Compound & Case & Method & Remark & Result \\
\hline
bare Cu(111) & reaction [C6H13S]* + HfCp(NMe2)3 → NMe2* + [C6H13S]Hf(C5H5)(NMe2)2 (HfCp(NMe2)3 = (cyclopentadienyl)tris(dimethylamido)hafnium) at a full inhibitor layer of hexanethiol (bound by HexSH → C6H13S* + ½ H2; 6.1 per nm²), 1.48 nm² cell, gas at 10 Pa & transition-state theory on r2SCAN+rVV10 & not checked against measurements; a structure isn't fully relaxed; a surface atom is drawn up, over an unknown barrier; from a constrained structure, not a true saddle; the final products' energy is unknown; with estimated vibrations & log10 of the net rate per site in s⁻¹ at 150 °C, ignoring competing reactions -43.5; log10 of the net rate per site in s⁻¹ at 250 °C, ignoring competing reactions -35.7; log10 of the net rate per site in s⁻¹ at 350 °C, ignoring competing reactions -30.3 \\
InGaZnO$_4$ in the amorphous state & Ga atom (bonded to 4 O; 3.90 Å from the defect) at an O vacancy (charge 0; the missing O was bonded to 1 In and 2 Zn; nearest metals Zn at 1.9 Å, In at 1.9 Å, Zn at 2.3 Å, Ga at 2.8 Å and Ga at 3.0 Å) & LAK on r2SCAN geometries & such values missed their lab check; a learned potential made the glass & ⁷¹Ga quadrupole coupling C_Q (eQV_zz/h) 11.3 MHz \\